Calculated properties

Calculations on initially bare m-WO3(001) after substitution of 5.5 O/nm² by 2 F per O removed (1.08 nm² cell) with r2SCAN+rVV10 (remark: a rebuilt layer, which a real surface needn't reach; from a provisional projection) yield a mean F-W ICOHP for added F bonded to 1 W of -6.66 eV and a ⟨ICOBI⟩(F–W), added F, CN_W = 1 of 0.77.